Simulation summary

crystal & space group & observed & method & shear modulus [GPa] & Young modulus [GPa] & Poisson ratio (ν) & calculated density [g cm⁻³] & incompressibility K [GPa] & universal anisotropy factor A$_{U}$ \\
\hline
neodymium niobate (NdNbO$_{4}$) & C2/c & - & r2SCAN & 48.9 & 130 & 0.33 & 6.22 & 114 & 1.9 \\
Fe$_{4}$NiPt$_{3}$ & C2/m & - & r2SCAN & 82.1 & 218 & 0.33 & 13.5 & 210 & 1.0 \\
V$_{6}$Ga$_{2}$P & P$\bar{6}$2m & - & r2SCAN & 83.0 & 200 & 0.20 & 6.36 & 108 & 0.19 \\
La$_{3}$Sb$_{5}$O$_{12}$ & I$\bar{4}$3m & - & r2SCAN & 38.3 & 94.1 & 0.23 & 5.77 & 57.8 & 0.02 \\
h-iron(II,III) oxide & Cmcm & Fe3O4 (cubic, Fd-3m): Young's modulus 230 GPa (polycrystal, 293 K), Poisson's ratio 0.263 (polycrystal, 293 K); Fe3O4 (magnetite, Fd-3m): bulk modulus 186 GPa (K' fixed at 4, high-pressure X-ray diffraction); Fe3O4 (magnetite, inverse spinel, Fd-3m): shear modulus 60.3 GPa (single crystal, Voigt-Reuss-Hill average from single-crystal constants, GHz ultrasonic interferometry), density 5.18 g/cm³ & r²SCAN+U & 79.8 & 211 & 0.32 & 5.56 & 196 & 0.56 \\
Ti$_{2}$In & I4/mmm & - & r2SCAN & 43.1 & 114 & 0.32 & 6.28 & 106 & 9.0 \\
PdAu6Zn5 & Cmmm & - & r2SCAN & 20.6 & 58.7 & 0.42 & 14.1 & 130 & 5.6 \\
taaffeite (Mg$_{3}$BeAl$_{8}$O$_{16}$) & - & density 3.613 g/cm³ (taaffeite, single crystal, natural gemstone 1) & r2SCAN & 119 & 300 & 0.26 & 3.59 & 204 & 0.13 \\
NbHfSr$_{2}$O$_{6}$ & P4/mmm & - & r2SCAN & 95.0 & 242 & 0.28 & 6.63 & 180 & 0.49 \\
FeNi$_{7}$ & Fm$\bar{3}$m & - & r2SCAN & 103 & 267 & 0.29 & 9.07 & 215 & 0.83 \\
Hf3TiPd2 & P4mm & - & r2SCAN & 57.7 & 153 & 0.32 & 11.9 & 144 & 0.98 \\
La3Mg7Ir4 & C2/m & - & r2SCAN & 29.9 & 79.3 & 0.33 & 7.46 & 74.8 & 0.57 \\